Calculated properties

| Compound | Symmetry | System | Theory | Density of states within about 0.2 eV of the Fermi level [states/eV per atom] | Spin polarisation near the Fermi level [%] | Largest spin moment on one atom [μB] |
|---|---|---|---|---|---|---|
| Fe₆CoPt₂Ni(110) | P4mm | thickness t = 7.7 Å | hybrid DFT (HSE06) | 0.264 | -25.00 | 3.552 |